Calculated properties

r²SCAN predicts that ScTiN2 (31-1) (C2/m, no. 12) has a surface energy of 1.39 J/m².
r2SCAN+rVV10 gives barium bismuthate (Pm-3m, no. 221) a shear modulus of 66 GPa and a Young's modulus of 170 GPa.
r²SCAN predicts that Ca13Al14 (100) (C2/m, no. 12) has a work function of 3.41 eV.
r²SCAN predicts that AgAu5Ge (P4/mmm) has a magnetic moment of 0.00 μB per atom.
r²SCAN predicts that Y2Si3O9 (P6_3/mcm, no. 193) has a shear modulus of 42 GPa and a Young's modulus of 114 GPa.
r2SCAN+rVV10 predicts that patrónite (vanadium tetrasulfide) has a density of 2.83 g/cm³, an energy above competing phases of -28 meV/atom and a cohesive energy of 4.11 eV/atom. In the lab, it shows a density of 2.81 g/cm³ (patronite, measured specific gravity).
HSE06 gives Mg6CdZnO8 (P4/mmm, no. 123) a calculated band gap with spin-orbit coupling of 2.95 eV.
r2SCAN+rVV10 predicts that Ag2H3C6O4SCl (P21/c) has a density of 3.43 g/cm³, an energy above competing phases of 324 meV/atom and a cohesive energy of 4.79 eV/atom.
r²SCAN gives lithium oxalate (P2_1/c, no. 14) a bulk modulus of 30 GPa.
r²SCAN predicts that cryolite-type sodium hexafluorochromate(III) has a formation energy of -3.10 eV per atom.
PBEsol predicts that Ti3Pd5 (P4/mmm) has a shear modulus of 44 GPa and a Young's modulus of 123 GPa.
r²SCAN predicts that Zn2SiSe4 (101) (I-42m, no. 121) has a surface energy of 0.31 J/m².